Compound  System  Theory  Remark  Quadrupole coupling C_Q of ²H [MHz]  Field-gradient asymmetry η
amorphous InGaZnO4 of low density (5.53 g/cm³)  H atom (neighbours Zn at 1.75 Å (which has 4 O), In at 1.95 Å (5 O); nearest O at 2.62 and 2.65 Å) at interstitial H (charge -1; as H on metal; nearest metals Zn at 1.8 Å, In at 1.9 Å, Ga at 2.6 Å, Zn at 2.7 Å and Ga at 3.4 Å)  r²SCAN  such values missed their lab check, which had only other elements; a learned potential made the glass; usually not the lowest form at this charge  0.060  0.10